When Ba2Pt4GaSn3 [No. 115] is calculated with r²SCAN, the average QTAIM atomic volume of Ba is 25.1 Å3, the average QTAIM atomic volume of Pt is 26.6 Å3, the average QTAIM atomic volume of Ga is 16.9 Å3 and the average QTAIM atomic volume of Sn is 20.7 Å3.
We ran r²SCAN on La4Cu3Al [No. 25] and found that its mean atomic volume is 26.0 Å³/atom.
We ran r²SCAN on La3Rh2In3Ge [No. 189] and found that its optical absorption per unit volume of a small spherical particle in water between 400 and 700 nm is 13 μm²/μm³ and its optical absorption per unit volume of a small spherical particle in water between 700 and 1350 nm is 4.7 μm²/μm³.
When Ac2CuPdO6 [No. 14] is calculated with r²SCAN+U, the Cu 3d orbital occupancy per atom is 9.1, the band center ε_3d − E_VBM of occupied Cu states is -3.68 eV, the Pd 4d orbital occupancy per atom is 7.9, the band center ε_4d − E_VBM of occupied Pd states is -3.52 eV, the Ac 6d orbital occupancy per atom is 1.1 and the band center ε_6d − E_VBM of occupied Ac states is -2.78 eV.
We ran r²SCAN+U on Na2CuMnO4 [No. 10] and found that its energy above the convex hull is 76 meV per atom and its D_calc is 4.33 g cm⁻³.
We ran r²SCAN on TaPd12Al3 [P4/mmm] and found that its elastic tensor component C11 is 244 GPa, its elastic tensor component C12 is 167 GPa, its elastic tensor component C13 is 159 GPa, its elastic tensor component C33 is 236 GPa, its elastic tensor component C44 is 101 GPa and its elastic tensor component C66 is 103 GPa.
We ran r²SCAN+rVV10 on UBr2Cl2 [No. 12] and found that its U spin moment magnitude (with SOC) is 1.81 μB.
We ran r²SCAN on TiIr [No. 63] and found that its ε″ (interband, 3 eV) is 27 and its ε″ (interband, 5 eV) is 15.
When CaScSi2 [Amm2] is calculated with r²SCAN, the elastic tensor component C44 is 49.7 GPa, the elastic tensor component C55 is 43.3 GPa and the elastic tensor component C66 is 77.1 GPa.
We ran r²SCAN on VSiSb [No. 129] and found that its nearest-neighbour spacing d(Si–Si) is 2.51 angstrom, its shortest V–Si bond length is 2.56 angstrom and its shortest V–Sb bond length is 2.73 angstrom.
When Li4PaNp3S8 [No. 166] is calculated with r²SCAN, the mean atomic volume is 21.3 Å³/atom.
When Ac2ONI [I-4m2] is calculated with r²SCAN+rVV10, the in-plane (ab) electron effective mass is 0.28 m_0 and the electron mass parallel to the c-axis is 4.5 m_0.
We ran r²SCAN+U+rVV10 on BaSr2MnCl8 [P2/m] and found that its average Ba Bader charge is 1.63 e, its average Sr Bader charge is 1.64 e, its average Mn Bader charge is 1.48 e and its average Cl Bader charge is -0.80 e.
When struvite-type KMgAsO4·6H2O is calculated with r²SCAN+rVV10, the average K Bader charge is 0.89 e, the average Mg Bader charge is 1.78 e, the average H Bader charge is 0.63 e, the average As Bader charge is 2.80 e and the average O Bader charge is -1.31 e.
When Hg3CdS4 [No. 121] is calculated with r²SCAN+rVV10, the K_0 is 62 GPa.
When RhCuGe [No. 129] is calculated with HSE06, the computed E_g is 0.00 eV.
When C14H6S4 [C2/c] is calculated with r²SCAN+rVV10, the electron band mass is 3.80 m_0.
When Ca3MgAg2 [P4/mmm] is calculated with r²SCAN, the unscreened free-carrier plasma energy ħω_p is 5.58 eV, the minimum unscreened plasma energy over polarizations is 5.41 eV, the lowest bulk plasmon energy is 9.99 eV, the localized surface plasmon resonance quality factor −ε_1/ε_2 at 633 nm is 1.1, the solar absorptivity of the opaque material is 28 % and the daylight transmission at 10 nm thickness is 48 %.
When Zn3GeTe2F6 [No. 5] is calculated with r²SCAN, the r2SCAN gap without SOC is 2.43 eV.
We ran r²SCAN on BaNiCuAs2 [I-4m2] and found that its average Ba Bader charge is 1.32 e, its average Ni Bader charge is 0.06 e, its average Cu Bader charge is 0.16 e and its average As Bader charge is -0.77 e.
When Mg5TiIr6 [No. 71] is calculated with r²SCAN, the mean imaginary part of the interband dielectric function from 800 to 2500 nm is 31.
We ran r²SCAN on Li3Hg2SbO6 [No. 12] and found that its electron DOS effective mass is 0.34 m_0, its N_C (300 K) is 5e+18 cm⁻³, its E_CB2 − E_CB1 is 3.57 eV, its effective mass (holes) is 1.5 m_0, its valence-band density-of-states effective mass is 2.4 m_0 and its valence band effective density of states N_v at 300 K is 9.5e+19 cm⁻³.
We ran r²SCAN on Co3Ru [No. 194] and found that its absolute value of eQV_zz/h at the ruthenium nucleus is 9.68 MHz and its highest Ru NQR frequency is 2.90 MHz.
When SrEu2I6 [No. 162] is calculated with r²SCAN+rVV10, the energy above the convex hull is 37 meV per atom, the cohesive energy (E_coh) is 3.57 eV atom⁻¹, the D_calc is 4.73 g cm⁻³ and the formation energy E_f calculated with spin–orbit coupling (SOC) is -1.827 eV atom⁻¹.
When Ca4ZnAl [No. 123] is calculated with r²SCAN, the hyperbolic spectral bandwidth Δ(ħω) is 0.00 eV and the mean imaginary part of the interband dielectric function from 800 to 2500 nm is 29.
When ScNi4Sn [F-43m] is calculated with r²SCAN, the elastic tensor component C11 is 231 GPa, the elastic tensor component C12 is 135 GPa and the elastic tensor component C44 is 81.7 GPa.
When PtAgAu [No. 156] is calculated with r²SCAN, the intensity reflection coefficient at 450 nm is 56 %, the intensity reflection coefficient at 550 nm is 64 %, the intensity reflection coefficient at 633 nm is 67 % and the intensity reflection coefficient at 650 nm is 67 %.
When Sc6RuAs2 [P-62m] is calculated with r²SCAN, the absolute value of eQV_zz/h at the arsenic nucleus is 2.13 MHz and the highest As NQR frequency is 1.13 MHz.
When C10H12INO6S [No. 1] is calculated with r²SCAN with spin–orbit coupling, the spin-orbit-induced spin splitting in the valence band is 0.00 meV and the spin-orbit-induced spin splitting in the conduction band is 12 meV.
We ran r²SCAN on Ca2RhPt3 [No. 166] and found that its formation enthalpy is -0.92 eV atom⁻¹.
We ran r²SCAN+rVV10 on Na4LiBr5 [C2/m] and found that its formation enthalpy is -1.78 eV atom⁻¹.
When Ba2NdNbO6 [C2/m] is calculated with r²SCAN, the electron DOS effective mass is 1.4 m_0, the N_C (300 K) is 4.3e+19 cm⁻³, the E_CB2 − E_CB1 is 0.09 eV, the effective mass (holes) is 3.5 m_0, the valence-band density-of-states effective mass is 11 m_0 and the valence band effective density of states N_v at 300 K is 9.3e+20 cm⁻³.